Calculated properties

We ran r2SCAN+rVV10 on tetragonal CdTl2CsCl5 (space group I4/mcm) and found that its mean atomic volume is 29.9 Å³ per atom.
When monoclinic RhMnLi3O6 (space group C2) is calculated with r2SCAN+U, the mean atomic volume is 9.5 Å³ per atom.
We ran r2SCAN+rVV10 on AcAs (space group Fm-3m) and found that its mean atomic volume is 33.0 Å³ per atom.
When LaIr4Zn (space group P-6m2) is calculated with r2SCAN, the mean atomic volume is 17.6 Å³ per atom.
When Hf2Pt2Sn (space group P4/mbm) is calculated with r2SCAN, the mean atomic volume is 19.2 Å³ per atom.
When orthorhombic ZnPd3Sr4 (space group Pmm2) is calculated with r2SCAN, the mean atomic volume is 28.3 Å³ per atom.
When triclinic Mn8ZrSc3 (space group P1) is calculated with r2SCAN, the mean atomic volume is 16.7 Å³ per atom.
When ScNi3 (space group Pm-3m) is calculated with r2SCAN, the mean atomic volume is 12.4 Å³ per atom.
When Ba2Pd3As3 (space group Immm) is calculated with r2SCAN, the mean atomic volume is 22.8 Å³ per atom.
When RuRh2Pt6 (space group C2/m) is calculated with r2SCAN, the mean atomic volume is 14.8 Å³ per atom.
We ran r2SCAN on orthorhombic Hf3Se (space group Cmcm) and found that its mean atomic volume is 20.0 Å³ per atom.
When Sc2AuAl (space group P4/mmm) is calculated with r2SCAN, the mean atomic volume is 19.5 Å³ per atom.
We ran r2SCAN on trigonal MgAg5SbO6 (space group P-31c) and found that its mean atomic volume is 13.3 Å³ per atom.
We ran r2SCAN on Fe2SbAs3 (space group Pm) and found that its mean atomic volume is 17.2 Å³ per atom.
When monoclinic K2Zn(SeO4)2·6H2O (space group P2_1/c) is calculated with r2SCAN, the mean atomic volume is 11.1 Å³ per atom.
When monoclinic ZnRh (space group C2/m) is calculated with r2SCAN, the mean atomic volume is 13.6 Å³ per atom.
When tetragonal Sr8As5Te (space group I-4) is calculated with r2SCAN+rVV10, the mean atomic volume is 30.6 Å³ per atom.
When monoclinic TaAm2CeO6 (space group P2_1/c) is calculated with r2SCAN+U, the mean atomic volume is 14.7 Å³ per atom.
When triclinic C16H11BrO2 (space group P-1) is calculated with r2SCAN+rVV10, the mean atomic volume is 10.1 Å³ per atom.
We ran r2SCAN on tetragonal Rh4MgSi6 (space group I-42m) and found that its mean atomic volume is 15.6 Å³ per atom.
When La2GeWO8 (space group I-4) is calculated with r2SCAN, the mean atomic volume is 13.7 Å³ per atom.
When Bi2CoO5 (space group C2/c) is calculated with r2SCAN+U, the mean atomic volume is 15.4 Å³ per atom.
We ran r2SCAN on monoclinic Pd3NiTi2ZrAs4 (space group Pm) and found that its mean atomic volume is 16.7 Å³ per atom.
When trigonal Sc3P2Te (space group P-3m1) is calculated with r2SCAN, the mean atomic volume is 20.8 Å³ per atom.